Calculated properties

hR24-WB3 (space group No. 166) / HISS+SOC / incompressibility 322 GPa